We ran PBEsol on HSE06 geometries on the sulfur–magnesium complex (S_N–Mg_Al) in aluminium nitride (charge +1, spin 1/2, about Cs symmetry, nucleus: S with 3 Al at 2.19 to 2.22 Å and 1 Mg at 2.35 Å, part of the defect, 3.16 Å from the atom with the most spin) and found that its Voronoi atomic spin population ρ is 0.059 electrons. We ran r2SCAN with a full core hole on an O atom (neighbours Ga at 1.88 Å (which has 4 O), Zn at 2.14 Å (4 O), In at 2.14 Å (5 O), In at 2.18 Å (6 O); 2.6 Å from the defect) at an O vacancy (charge 0; the missing O was bonded to 2 In and 2 Zn; nearest metals Zn at 1.4 Å, Zn at 1.5 Å, In at 2.4 Å, In at 2.6 Å and Zn at 3.6 Å) in amorphous In-Ga-Zn-O (In:Ga:Zn = 3:1:1) (convolved with a 1 eV broadening function, energies calibrated on the observed peak of ZnO) (remark: such values missed their lab check; a learned potential made the glass) and found that its O K-edge onset energy (σ = 0.25 Mb) is 532.22 eV, its centroid energy of the O K-edge absorption spectrum between 528 and 548 eV is 538.27 eV, its O K-edge XANES peak energy (peak 1 of 2) is 534.7 eV and its O K-edge XAS peak position (peak 2 of 2) is 538.4 eV. When the reaction C2H5* + H* → C2H6(g) (recombinative desorption) at two top atoms that face each other across a trough (Ga-C2H5 and P-H) on otherwise adsorbate-free GaP(110) (simulation box cross-sectional area: 1.25 nm2) is calculated with HSE06-D3(BJ)//r2SCAN+rVV10 (remark: r2SCAN+rVV10 missed its lab check on barriers), the activation energy is 1.24 eV and the activation barrier for the reverse reaction, starting from the adsorbed products is 1.76 eV. When silicon incorporated on the aluminum sublattice (Si_Al) in InAlP₂ (indium aluminum phosphide) [P-4m2, No. 115] (chemical potentials referenced to the elemental phases) is calculated with rev-vdW-DF2 with HSE06 band edges (remark: not checked against measurements), the defect formation energy at mid-gap is 1.33 eV and the defect charge state q (E_F at midgap) is 1 e. When gaseous Cr(CO)3(PH3) (name: tricarbonyl(phosphine)chromium) is calculated with ωB97M-V//ωB97X-D3(BJ) (remark: not checked against measurements), the AEA is 1.06 eV. When the band of the skeletal bend at CH bonded to two C and two Mo (2 modes per cell) at the reacting site after the step RuCp2 → Ru(C5H5)* + C5H5* on bare Mo(110) (1.1 nm² cell) is calculated with rev-vdW-DF2 (remark: not checked against measurements; the product may have lower forms), the infrared intensity per cell for polarization perpendicular to the surface is 0.1 km/mol. We ran DFT (r2SCAN) on a Zn atom (bonded to 3 O; 3.44 Å from the defect) at an O vacancy (charge 0; the missing O was bonded to 1 Ga and 3 Zn; nearest metals Zn at 1.5 Å, Ga at 1.7 Å, Zn at 2.2 Å, Zn at 2.2 Å and Zn at 3.3 Å) in amorphous Ga-Zn mixed oxide with a molar Ga-to-Zn ratio of 1:2 (remark: such values missed their lab check; a learned potential made the glass) and found that its QCC C_Q for Zn-67 is 52.3 MHz and its asymmetry parameter η of the electric field gradient tensor is 0.46. We ran optB86b-vdW on r2SCAN geometries on vacancy-assisted gold migration in iridium monosilicide [Pnma, No. 62] (replacing iridium, paired with an iridium vacancy, b the shortest and c the longest axis) (remark: the same calculation in r2SCAN missed its lab check; an upper bound) and found that its diffusion activation energy at constant vacancy concentration is 2.82 eV. When gaseous SbH2(SMe) (name: dihydrido(methanethiolato)antimony) is calculated with binary-encounter-Bethe (BEB) theory on G0W0 levels//ωB97X-D3(BJ) (remark: not checked against measurements), the electron impact energy at maximum σ_ion is 58 eV. When Al(CH₃)₃* → Al(CH₃)₂* + CH₃* on Al-terminated Al₃Ti(110) with 3.6 N(CH₃)₂ nm⁻² preadsorbed (slab area 1.4 × 10⁻¹⁴ cm² per cell) is calculated with optB88-vdW//rev-vdW-DF2 (remark: the same calculation in rev-vdW-DF2 missed its lab check on clean surfaces' barriers; the layer rearranges into a higher form than its reference, and a lower one may exist; the barrier may be far too high, as the top wasn't joined to the reactant; no saddle, as the path falls straight to the products; further bonds break past the saddle), the apparent activation energy along the proposed path, relative to the reactant in the gas phase is 0.37 eV. When N on O's site next to Si on Al's site in α-Al2O3 [R-3c] (charge -1, spin 1/2, about C1 symmetry, nucleus: Si with 1 N at 1.68 Å and 2 O at 1.76 to 1.77 Å, part of the defect and with the most spin) is calculated with PBEsol on HSE06 geometries (remark: this charge is never the stable one), the Voronoi atomic spin population ρ is 0.473 electrons. We ran DFT (r2SCAN) on an O atom (bonded to 4 Zn; 3.68 Å from the defect) at interstitial H (charge +1; as a hydroxyl; nearest metals In at 2.5 Å, Zn at 2.5 Å, Zn at 2.6 Å, Zn at 2.8 Å and Zn at 2.8 Å) in amorphous In-Zn mixed oxide with a molar In-to-Zn ratio of 1:5 (remark: not checked against measurements; a learned potential made the glass; includes a lasting rearrangement of the glass; without the cell's charged background, about 0.2 eV higher per unit of positive charge; with the core hole its sign may differ) and found that its ΔE_B(O 1s, initial state) with respect to the pristine-film O average is -0.50 eV and its initial-state O 1s core-level shift (CLS) from the same atom's binding energy in the pristine structure is -0.01 eV. When Mn-doped Si (Fd-3m, 3.12 at.% substitutional Mn, 1.5×10²¹ cm⁻³) (neutral dopants in a periodic supercell, undoped r2SCAN lattice parameters, without SOC) is calculated with TASK on r2SCAN geometries (remark: not checked against measurements; its carriers are neither clearly free nor bound), the CBM energy of the doped crystal relative to the pristine CBM, after alignment at the host cores is 0.130 eV, the Bloch character retained by the conduction band edge is 83 %, the fraction of the conduction band edge state on manganese is 14 % and the E_c(minority spin) − E_c(majority spin) is -0.194 eV. We ran r2SCAN-D4//ωB97X-D3(BJ) on the gas-phase dissociative ionization e⁻ + MoO2H(iPr-amd) → MoO2(iPr-amd) + H⁺ + 2 e⁻ (iPr-amd: N,N'-diisopropylacetamidinato) (remark: not checked against measurements) and found that its thermochemical onset at 0 K is 16.07 eV. We ran r2SCAN+rVV10 on the reaction Al* + 3 F* + 3 CH3COOH(g) → Al vacancy + Al(CH3COO)3(g) + 3 HF(g) at a top Al atom (originally bonded to 5 F) on surface site with coordination number 5 on α-AlF₃(01-12) (periodic surface cell, 1.92 nm² in area) (remark: this method missed its lab check on which materials etch) and found that its overall reaction energy, normalized per atom removed is 5.25 eV. We ran DFT (r2SCAN) on a vacancy of C next to a vacancy of C in C [Fd-3m] (net spin 1 μB at charge +1 and 2 μB at charge 0) (remark: the spin is unsure; a real capture probably passes through an excited state; from an extrapolated curve; such barriers missed their lab check, and real ones can be far lower) and found that its hole capture barrier E_b (classical, CCD, initial charge state q = 0) is 1.08 eV. When gaseous S(OH)2 (name: dihydroxosulfur) is calculated with binary-encounter-Bethe (BEB) theory on Hartree-Fock orbitals with an ωB97M-V threshold (remark: this method missed its lab check), the total electron ionization (EI) cross-section maximum is 6.72 Å². We ran DFT (r2SCAN) on Ti-for-Sc substitution at the Σ3 (112)[1-10] STGB of L1₂-ordered Al₃Sc (number of solute atoms per unit GB area = 1.22 nm⁻²) and found that its shortest Ti–Al interatomic distance is 2.70 angstrom, its Bader charge q_B of the Ti impurity is 0.86 e and its expansion normal to the boundary relative to the clean boundary is -0.06 angstrom. We ran DFT (r2SCAN) on an ordered alloy with P on 1 of 16 W sites in W [Im-3m] (neutral W15P cell of symmetry Pm-3m, in tension along [100], other stresses relaxed) and found that its volume change at 1% tensile strain is 0.4 %, its volume change at 2.5% tensile strain is 1.0 %, its volume change at 5% tensile strain is 1.8 %, its volume change at 7.5% tensile strain is 2.6 %, its volume change at 10% tensile strain is 3.4 % and its volume change at 12.5% tensile strain is 3.9 %. We ran DFT (r2SCAN) on interstitial H in amorphous In-Ge oxide (In:Ge = 5:1) (charge -1, as a hydroxyl whose O is bonded to In at 2.13 Å, In at 2.14 Å, In at 2.32 Å, with the next O 2.6 Å from H) (remark: a learned potential made the glass; this method's wavenumbers just missed their lab check) and found that its harmonic O-H stretching frequency is 2728 1/cm, its O–H bond length is 1.013 angstrom and its Bader atomic charge of H is 0.48 e. When an O atom (neighbours Ga at 1.81 Å (which has 4 O), Zn at 2.00 Å (4 O), In at 2.22 Å (6 O)) in amorphous In-Ga-Zn-O (In:Ga:Zn = 3:1:2) (quenched, defect-free, sample ID 5, 1 eV broadening applied, energy calibrant: measured ZnO peak) is calculated with LAK with a full core hole on r2SCAN geometries (remark: not checked against measurements; a learned potential made the glass), the peak absorption cross section at the oxygen K edge (1st peak out of 4) is 0.86 Mb, the absolute height of the 2nd of 4 peaks in the oxygen K-edge absorption spectrum is 0.87 Mb, the peak absorption cross section σ_peak at the oxygen K edge (3rd peak out of 4) is 0.73 Mb and the photoabsorption cross-section σ at O K-edge peak 4 of 4 is 0.53 Mb. We ran HISS on V_O with added N near the a-HfO₂/a-SiO₂ interface (5.5 Å into the a-HfO₂ from interface 1) (remark: one site in one model; a lower structure may be missing; includes a wider rearrangement of the stack; not checked against measurements) and found that its binding energy of N relative to a free N atom (positive if bound), charge state +2 before and after binding is 1.86 eV. When an added Mg atom (bonded to 5 O at 1.92 to 2.38 Å; 3.2 Å into the monoclinic HfO2(010) from the electrode's outer plane) at Mg on Hf's site (3.2 Å into the monoclinic HfO2(010) from the electrode's outer plane) in a stack of TiN(001)/HfO₂(010)/TiN(001) heterostructure with HfO₂ in the monoclinic phase is calculated with PBEsol ΔSCF on r2SCAN geometries (remark: atoms' shifts narrowly missed their lab check; one small model of the interface; the stack has a lower, rebuilt form; the oxide's binding energies are probably too high), the Fermi-level-referenced Mg 2p binding energy (calibrated with one measured line) is 50.28 eV. We ran RPBE//rev-vdW-DF2 on Al(C2H5)3 adsorbed on Al/Co-terminated CoAl(110) precovered with 2.2 PF3 per nm² (0.91 nm² cell) (remark: the same calculation in rev-vdW-DF2 missed its lab check on clean surfaces; an adsorbed state may be short-lived; it may split as it lands) and found that its energy of adsorption (negative = exothermic) is 0.84 eV and its shift in adsorption energy vs. the clean surface (positive if weaker) is 1.08 eV. We ran binary-encounter-Bethe (BEB) theory on G0W0 levels//ωB97X-D3(BJ) on gaseous Hf(vinyl)(NMe2)3 (name: tris(dimethylamido)(vinyl)hafnium) (remark: not checked against measurements) and found that its electron-impact TICS at 70 eV is 37.2 Å², its electron-impact TICS at 100 eV is 35.9 Å², its electron-impact TICS at 200 eV is 28.2 Å², its electron-impact TICS at 500 eV is 16.4 Å² and its electron-impact TICS at 1000 eV is 9.92 Å². We ran DFT-LDA on rs-AlN with 4.17 cation% Ca and 4.17 cation% Sn (zero external stress, random alloy modelled by one Al₄₄Ca₂Sn₂N₄₈ SQS) (remark: not checked against measurements) and found that its a is 4.078 angstrom. When vacancy-assisted calcium migration in niobium trialuminide [I4/mmm, No. 139] (substitutional on the Al site, paired with V_Al) is calculated with optB86b-vdW on r2SCAN geometries (remark: the same calculation in r2SCAN missed its lab check), the diffusion activation energy at constant vacancy concentration is 1.29 eV. We ran optB88-vdW//rev-vdW-DF2 on CH₃CH(CH₃)OH* → CH₃CH(CH₂)OH* + H* on Ru(0001) already carrying 11.8 × 10¹⁴ F adatoms/cm² (slab area 1.02 × 10⁻¹⁴ cm² per cell) (remark: the same calculation in rev-vdW-DF2 missed its lab check on clean surfaces' barriers; the barrier may be too high, as the path starts above the reactants' lowest state) and found that its activation energy (E_a) relative to the adsorbed reactant state is 1.62 eV and its change in apparent activation energy relative to the clean surface, both measured from the gas phase is 0.19 eV. When an O atom (bonded to 2 In and 1 Ga at 1.81 to 2.17 Å) in amorphous In-Ga oxide (In:Ga = 2:1) (defect-free, quenched sample 6) is calculated with HSE06 on r2SCAN geometries (remark: such values missed their lab check; a learned potential made the glass), the C_Q (e²qQ/h) of ¹⁷O is 6.22 MHz. We ran rev-vdW-DF2 on Cu(hfac) adsorbed on Al/Cu-terminated θ-CuAl2(101) (hfac: hexafluoroacetylacetonate) and found that its maximum C-C bond length within the adsorbate is 1.53 angstrom and its max. C-F bond length (adsorbate) is 1.38 angstrom. We ran rev-vdW-DF2//r2SCAN+rVV10 on WF₆ on zincblende ZnS(110), H₂S coverage one per top Zn with 1/3 dissociative (SH + H) (0.82 intact molecules per nm²) (remark: not checked against measurements) and found that its adsorption energy, defined as E(adsorbate/surface) − E(surface) − E(free adsorbate) is -0.28 eV. We ran transition-state theory on r2SCAN+rVV10 on one adsorbed Cr atom on the bare (110) surface of NiAl (remark: this method missed its lab check on barriers) and found that its k_hop,2 per path, second-easiest direction (T = 25 °C) is 270000 s⁻¹, its k_hop,2 per path, second-easiest direction (T = 100 °C) is 6.5e+06 s⁻¹, its k_hop,2 per path, second-easiest direction (T = 250 °C) is 2.5e+08 s⁻¹ and its k_hop,2 per path, second-easiest direction (T = 400 °C) is 1.8e+09 s⁻¹.